TiPt2In in P4/mmm | PBEsol | formation enthalpy: -0.69 eV atom⁻¹
Au₂CoSc₃ in P4/mmm, in the unit cell of Sc₃CoPd₂ | LDA+SOC | density of electronic states g(E) within roughly 0.2 eV on either side of the Fermi level: 0.727 states/eV per atom
ordered Cd₀.₅Zn₀.₅O in P4̄m2 | r2SCAN (remark: doubtful) | c-axis component of the lattice thermal conductivity tensor at 300 K: 12.41 W/m-K
AlTiHf₂C₄ in Pmmm | LDA | formation enthalpy: -0.48 eV atom⁻¹
Ba2Ca2GaSn in P-1 | r2SCAN | density: 3.964 g/cm³ | average nearest-neighbor distance: 3.280 Å | unit-cell parameter a: 7.797 Å | unit cell dimension b: 7.964 Å | cell length c: 8.823 Å | mean interatomic distance between gallium and its 11 nearest neighbouring atoms: 3.471 Å
NbLa₂KO₆ in C2/m, +1.5% equibiaxial strain in (010) | HSE06 | computed bandgap energy: 5.27 eV
VH₄O₂Br₂ in C2/m | rMS-RPBEl (remark: not the ground state) | net magnetic moment μ: 0.33 μB/atom
B20 RuSi, uniaxial strain ∥ [001]: +1.5% | PBEsol (remark: without LO-TO splitting) | top zone-centre optical mode: 447 cm⁻¹
InPdPtSc in F4̄3m | PBEsol | lowest optical phonon frequency at Γ (imaginary shown as negative): 84.40 cm⁻¹
ZrCdAg₂S₄ in I4̄2m, -1.5% equibiaxial strain in (100) | PBEsol | atomic volume: 23.5 Å^3/atom
Al₈LaZn₃ in P3m1 | r2SCAN | density of electronic states g(E) within roughly 0.4 eV on either side of the Fermi level: 0.427 states/eV per atom
AlZnAsSe in R3m, -1.5% biaxial (0001) strain at constant perpendicular cell length | PBEsol | strain-induced change in total energy: 6.093 meV/atom | average in-plane stress (tensile positive): -2.672 GPa